{"formula": "Al3GaSc2", "sg": "Pmm2", "xc": "AM05", "remark": "doubtful: it includes the strain energy of another functional's geometry", "ΔE_f [eV atom⁻¹]": -0.51}
{"formula": "Al2Ga2S2TeSe3", "sg": "P1", "xc": "PBEsol+D3", "ΔE_f [eV atom⁻¹]": -0.70}
{"formula": "RhGe2", "sg": "Fm-3m", "xc": "HSE06", "ΔE_f [eV atom⁻¹]": -0.41}
{"formula": "NbLaSr2O6", "sg": "R-3", "xc": "r²SCAN", "ΔE_f [eV atom⁻¹]": -3.28}